Calculated properties

Within PBEsol on HSE06 geometries, Cu on Zn's site next to Li on Zn's site in wurtzite ZnO (P63mc) (charge -1, spin 1/2, about Cs symmetry, nucleus: Cu with 4 O at 1.86 to 2.02 Å, part of the defect and with the most spin) (remark: transition-metal guests' couplings missed their lab check; the orbital term is left out, and may be large) is found to have a ⁶³Cu anisotropic hyperfine constant b (A∥ = a + 2b) of 205 MHz.